Computed values

When cubic germanium monotelluride (space group No. 225) is calculated with r2SCAN+rVV10 (remark: with spin-orbit coupling), the energy relative to competing phases is 53 meV per atom.
When BiTiNbO6 (space group Pna21) is calculated with HSE06 (remark: with spin-orbit coupling), the energy relative to competing phases is 32 meV per atom.